formula & symmetry & system & functional & remark & result \\
\hline
TaRb₂SCl₅ & I4mm & - & r2SCAN & - & cell volume per atom 28.7 Å^3/atom \\
In₂ZnS₂Se₂ & P1 & P = 8 GPa & PET-OMat-S+D3(BJ) (machine-learned potential) & - & lowest zone-center optical phonon frequency (negative if imaginary) 67.99 cm-1 \\
TaYGe & P4/nmm & - & HSE06 & - & ΔE_f -0.71 eV/atom \\
Ge₅Si₃ & Pm & +3.6% (001) biaxial strain & GFN1-xTB (tight binding) & doubtful: the gap is so narrow that the bands may be crossed or inverted & calculated band gap 0.03 eV \\
Mo₂SrSi₂C & P4/mmm & [100], [001] shear strain component = +1.2% & SCAN & - & mean density of states in a window of roughly ±0.2 eV centred on E_F 0.403 states/eV per atom \\
AlMo₄TiC₂ & P-6m2 & - & r2SCAN & - & calculated density 7.425 g/cm^3; ⟨d_NN⟩ 2.290 Å; lattice constant a 3.021 Å; c-axis length 13.65 Å; average of the 3 shortest interatomic distances from the Mo site 2.114 Å \\
Na2PtSe2 & Cmc21 & - & PET-MAD-S 1.6 (machine-learned potential) & without LO-TO splitting & highest phonon wavenumber at q = 0 (without LO–TO splitting) 224 cm-1 \\
MgCd3Se3S & R3m & - & r2SCAN+D3(BJ)-ATM & - & cell volume per atom 26.9 Å^3/atom \\